DFT results

Calculations on Fr2ScInI6 in Fm-3m with PET-MAD-S 1.6 (machine-learned potential) yield a formation energy of -1.54 eV/atom.
With GGA-PBEsol, we obtain for Mg3Te2Se in Immm a lowest optical phonon at the zone centre (negative if imaginary) of 67.31 cm⁻¹.
With HSE06+BSE, we obtain for In2ZrF6 in P-3m1 (-3.6% biaxial strain in the (0001) plane) a binding energy of the lowest direct exciton of 0.667 eV, an energy of the lowest bright exciton of 3.493 eV and a refractive index at 589 nm with excitons of 2.281.
Calculations on Ca2Mg2Au4AlGa in C222 (-1.5% biaxial strain in the (010) plane) with DFT-LDA (remark: doubtful) yield a density of states within about 0.2 eV of the Fermi level of 0.416 states/eV per atom.
Calculations on BiNaS2 in Pm with GGA-PBEsol yield a volume of 23.3 Å³/atom.
Calculations on Cu3O in P-31m (at 3 GPa) with r²SCAN yield a change in volume of -1.771 %.
Calculations on CdNa2O2 in I4/mmm with TM yield a volume of 15.2 Å³/atom.
Calculations on Ga2Al2GeSb2Te in C2 with GGA-PBEsol yield a formation energy of -0.13 eV/atom.